{"formula": "C₆H₈P₂O₄", "sg": "P2₁/c", "xc": "vdW-DF3-opt2", "cell volume per atom [Å^3/atom]": 11.4}
{"formula": "Cu2MnGeS4", "sg": "I-42m", "xc": "DFT (r2SCAN)", "magnetic moment [μ_B/atom]": 0.62}
{"formula": "NbSbO₅", "sg": "P4/nmm", "xc": "DFT-PBEsol", "elastic stiffness coefficient c33 [GPa]": 142.8, "elastic stiffness coefficient c44 [GPa]": 37.89, "Voigt-Reuss-Hill Poisson ratio ν_VRH": 0.331, "v_L (polycrystal) [km/s]": 5.629, "speed of sound (shear waves, polycrystal) [km/s]": 2.828, "Debye temperature Θ_D from the average sound velocity [K]": 390.9}
{"formula": "rhombohedral Al4C3", "sg": "R-3m", "case": "+1.12% shear strain between [0001] and [11-20]", "xc": "hybrid DFT (HSE06)", "calculated smallest direct gap [eV]": 2.917, "m_h* (harmonic average over directions) [m₀]": 0.712, "E_strained − E_unstrained [meV per atom]": 0.520, "shear stress [GPa]": 1.304}
{"formula": "Cd₆S₅Se", "sg": "R3m", "xc": "HLE16", "calculated smallest direct gap [eV]": 2.114}
{"formula": "HgAu₂SiS₃Se", "sg": "Cm", "xc": "hybrid DFT (HSE06)", "remark": "doubtful: it includes the strain energy of another functional's geometry", "formation energy from the elements [eV per atom]": -0.24}
{"formula": "Mo₃V", "sg": "Fm3̄m", "case": "at p = 7.5 GPa", "xc": "SG4", "density of states within about 0.2 eV of the Fermi energy [states/eV per atom]": 0.518, "average v_F [10⁵ m/s]": 6.589}
{"formula": "CsCl-type AlPd", "case": "+1.6% biaxial (001) strain at constant perpendicular cell length", "xc": "hybrid DFT (HSE06)", "calculated bandgap energy [eV]": 0.00}